{"formula": "Ca₅CdWO₆F₆", "sg": "P1, triclinic", "xc": "r²SCAN", "bulk modulus [GPa]": 103}
{"formula": "Ba₄Cu₃Si₅", "sg": "R3, rhombohedral", "xc": "vdW-DF-cx", "volume [Å³ per atom]": 23.8}